First-principles data

monoclinic CoV2Se4 [C2/m], (40-1) slab, terminated by Co0.5Se0.5 (out of CoSe2) over a half layer of V, a half layer of Se, a half layer of Se, a half layer of V, Co0.5Se1.5 (out of CoSe2) and V by r2SCAN meta-GGA => outward relaxation of surface Co atoms relative to the slab center -0.38 Å, outward relaxation of surface Se atoms relative to the slab center 0.02 Å
α-ThSi2-type LaSi2 [I41/amd], (001) surface, ending in Si over La by r2SCAN meta-GGA => outward relaxation of surface Si atoms relative to the slab center -0.04 Å
orthorhombic ZrTe5 (zirconium pentatelluride) [Cmcm], (010) slab, terminated by 2 Te over Te by r²SCAN+rVV10 => outward relaxation of surface Te atoms relative to the slab center 0.00 Å
BaWO4 [P21/c], (010) surface, ending in half a plane of O over half a plane of O, O, O, BaW, half a plane of O and O by r2SCAN meta-GGA => outward relaxation of surface O atoms relative to the slab center -1.51 Å
cubic CsBC3BrF9 [P2_13], (100) slab, terminated by F over 2 F, F and CF by r2SCAN meta-GGA => outward relaxation of surface F atoms relative to the slab center 0.02 Å
tetragonal Ca3ZnO4 [P4/mmm], (112) slab, terminated by CaO over CaZnO2 by r2SCAN meta-GGA => outward relaxation of surface O atoms relative to the slab center -0.11 Å, outward relaxation of surface Ca atoms relative to the slab center -0.07 Å
BaWS4 [P21/c], (010) surface, ending in S over S and S by r²SCAN+rVV10 => outward relaxation of surface S atoms relative to the slab center 0.02 Å
calcium ferrite-type CaAl2O4, (101) slab, terminated by O (out of AlO) over a half layer of O, Al (out of AlO) and Ca by r2SCAN meta-GGA => outward relaxation of surface O atoms relative to the slab center -0.21 Å